When orthorhombic Ba2O3Zn [Pnma] is calculated with rigid-ion Morse (force field), the bulk elastic modulus is 68 GPa. When tetragonal Au6SnW [P4/mmm] is calculated with optB86b-vdW, the D(E) averaged from about 0.2 eV below to about 0.2 eV above EF is 0.767 states/eV per atom. We ran HSE06 on tetragonal Cu2S2Sr [I4/mmm] and found that its heat of formation is -1.06 eV per atom. We ran HISS+SOC on monoclinic I4InK2Na [P2/m] and found that its calculated minimum direct energy gap is 3.669 eV. We ran r2SCAN+SOC on trigonal HgTe2Zn [P3m1] (-3% biaxial strain parallel to (11-20)) and found that its cell volume per atom is 30.9 Å3/atom. We ran BLYP on tetragonal Li2O4RbV [I-42m] (remark: doubtful: it includes the strain energy of another functional's geometry) and found that its heat of formation is -2.38 eV per atom. We ran DD-RSH-CAM on trigonal GaIn2P3 [P3m1] (-2.25% biaxial strain parallel to (0001)) and found that its calculated band gap is 1.39 eV. We ran PBEsol on tetragonal BaCdO8W2 [I-4m2] (remark: without LO-TO splitting) and found that its highest optical phonon frequency at Γ is 980 cm^-1. When tetragonal Cu2LiS4Sb [I-4] is calculated with PET-OMat-S (machine-learned potential), the heat of formation is -0.43 eV per atom. We ran PBEsol on monoclinic AlAs3GaIn2P [Cm] and found that its cell volume per atom is 24.6 Å3/atom. When tetragonal CoLaMnP2 [I-4m2] (at the lattice parameters of SrMnCoP2) is calculated with r2SCAN (remark: without LO-TO splitting), the highest optical phonon frequency at Γ is 428 cm^-1. We ran PBEsol on tetragonal IrPtScSn [I-4m2] and found that its D(E) averaged from about 0.2 eV below to about 0.2 eV above EF is 0.262 states/eV per atom, its mean Fermi velocity ⟨vF⟩ is 3.173 10⁵ m/s, its GH is 73.13 GPa, its VRH-averaged elastic modulus E is 194.0 GPa, its elastic constant C11 is 244.0 GPa and its elastic constant C12 is 152.6 GPa.